First-principles data

crystal & symmetry & case & theory & remark & calculated band gap E$_g$ [eV] & experiment \\
\hline
3C-Ag & - & (111) in-plane biaxial strain of -1.5% & HSE06 & - & 0.00 & unstrained Ag (Fm-3m): band gap = 0 eV (a metal, no gap) \\
KLaSrF6 & P3 & - & HSE06 & - & 9.24 & - \\
half-Heusler PdSnZr & - & (111) in-plane biaxial strain of +1% & HSE06 & - & 0.58 & - \\
Al$_3$As$_3$GaSb & P3m1 & (0001) in-plane biaxial strain of -2.4% & HSE06 & - & 1.00 & - \\
HfPbS$_3$Te & P3m1 & at the lattice parameters of HfSnS$_3$Te & HSE06 & - & 0.00 & - \\
AuC$_4$Cs$_2$N$_4$Rb & Cc & - & HISS+SOC & - & 5.80 & - \\
AlCu$_2$Sn$_3$ & Fmm2 & -3.6% strain applied along the [010] axis & revTPSS & - & 0.00 & - \\
Br$_6$RbV & C2/m & at the lattice parameters of RbVCl$_6$ & HSE06 & doubtful & 1.19 & - \\
Pb$_2$SSe$_2$Zn & P$\bar{3}$m1 & - & HSE06 & - & 0.45 & - \\
BiI$_6$InRb$_2$ & R$\bar{3}$ & (11$\bar{2}$0) in-plane biaxial strain of -2.4% & HISS+SOC & doubtful: the gap is so narrow that the bands may be crossed or inverted & 0.09 & - \\
AsBi$_2$Ga$_2$In & I$\bar{4}$m2 & at the lattice parameters of InGa$_2$AsSb$_2$ & MS-B86bl & - & 0.00 & - \\
GaSnZn$_4$ & Pmmm & - & HSE06 & - & 0.00 & - \\
PbSiSnSr$_2$ & Pm & - & HSE06 & - & 0.00 & - \\
B4PAs2Sb & R3m & -0.5% biaxial strain in the (11-20) plane & HSE06 & - & 1.08 & - \\
BaGeZn & P6$_3$/mmc & (0001)-plane biaxial strain: +2.4%, cell clamped out of plane & HSE06 & - & 0.00 & - \\
As$_2$MgNa$_2$Zn & P$\bar{4}$m2 & - & HSE06 & - & 1.06 & - \\